DFT results

- Cd5 Hg2 Se7 in P1, neutral Hg self-interstitial, vs. pure elements, 28 atoms/cell: HSE06 (remark: doubtful: it includes the strain energy of another functional's geometry) formation energy 2.37 eV
- Ca3 Cu8 Ga3 in P-1, neutral vacant Cu site (next to 3 Ca, 3 Cu and 4 Ga), vs. pure elements, 28 atoms/cell: r2SCAN formation energy 0.76 eV
- Al1 Ga3 In3 Sb7 in Cm, neutral H in an interstitial position, vs. pure elements, 42 atoms/cell: N12 (remark: doubtful: it includes the strain energy of another functional's geometry) formation energy 1.16 eV
- Al1 Cu1 Ni1 in I4mm, neutral vacant Cu site, vs. pure elements, 27 atoms/cell: PET-MAD-S 1.6 (machine-learned potential) formation energy 1.07 eV
- Re7 Si6 U4 in Im-3m, neutral Si self-interstitial, vs. pure elements, 34 atoms/cell: PBEsol+SOC (remark: doubtful: it includes the strain energy of another functional's geometry) formation energy 3.33 eV
- Co12 Mo1 Nb2 Ta1 in I4mm, neutral Mo-on-Co antisite (site 3 of 4), vs. pure elements, 32 atoms/cell: PBEsol formation energy 1.18 eV
- Ge1 Se4 Sn1 in P-42c, neutral Sn-on-Ge antisite, vs. pure elements, 24 atoms/cell: r2SCAN formation energy -0.15 eV
- In2 Pd7 Sr3 in C2/m, neutral vacant Pd site (6-fold site), vs. pure elements, 36 atoms/cell: HSE06 (remark: doubtful: it includes the strain energy of another functional's geometry) formation energy 1.89 eV